formula & space group & method & net spin moment (with spin-orbit coupling) [μB per formula unit] \\
\hline
Sc$_{4}$SnSiN & Cmcm, #63 & DFT (r2SCAN) & 0.75 \\
Ni$_{9}$Al$_{2}$Te & P4/mmm, #123 & DFT (r2SCAN) & 1.95 \\
Zr$_{5}$Zn$_{2}$Sb & I4/mcm, #140 & DFT (r2SCAN) & 4.44 \\
Rh$_{4}$IrCu & C2/m, #12 & DFT (r2SCAN) & 0.28 \\